| crystal | symmetry | method | remark | ω_max(Γ) [cm⁻¹] |
|---|---|---|---|---|
| monoclinic Cu5Pt7 | C2/m, #12 | GGA-PBEsol | without LO-TO splitting | 219 |
| orthorhombic Ga4CoCa | Pmma, #51 | GGA-PBEsol | without LO-TO splitting | 343 |